Simulation summary

Ca2Zn2OSe2F2 [I4/mmm] / LDA / average high-frequency dielectric constant 5.623 / n∞ (orientational average) 2.371 / linear birefringence (e-ray index minus o-ray index) -0.258
Mg2ZnTe3 [Cmc21] / PBEsol / mean Mg–neighbor distance (4 nearest neighbors) 2.789 Å